Computed values

Task: estimate the transition-state theory on optB88-vdW//r²SCAN+rVV10 result for tetrakis(dimethylamido)hafnium adsorbed on a full inhibitor layer of CF3COOH (bound by CF3COOH + OH* → C2O2F3* + H2O; 3.4 per nm²) on amorphous SiO2 with 4.1 OH per nm² (1.45 nm² cell, gas at 10 Pa) (remark: not checked against measurements; one patch of a glass that a learned potential made; the slab has a lower form; with estimated vibrations).
Answer: log10 of the equilibrium fractional coverage by the intact molecule, ignoring reactions (250 °C) -11.4